First-principles data

formula & method & remark & result \\
\hline
reaction HfH(cyclo[CCHCHCHCH])(NH)* → HfH(NH)* + cyclo[CCHCHCHCH]* on Hf/N-terminated HfN(100) & rev-vdW-DF2 & a much lower path may exist & Hf-C distance in the transition state (breaking bond) 2.94 Å; magnitude of the transition state's imaginary frequency (rigid slab) 83 cm-1; net Bader charge on the adsorbate in the transition state -1.49 e; zero-point correction to the forward barrier -0.13 eV \\
reaction Hf(CH3)(Cp)* → Hf(CH3)* + (Cp)* on Si-terminated HfSi(210) (axes b < c < a) & rev-vdW-DF2 & the saddle has no imaginary mode on a rigid slab; the barrier may be too low, as DFT didn't follow the whole path; a much lower path may exist; DFT didn't follow the whole path & Hf-C distance in the transition state (breaking bond) 3.49 Å; net Bader charge on the adsorbate in the transition state -0.19 e; zero-point correction to the forward barrier -0.01 eV \\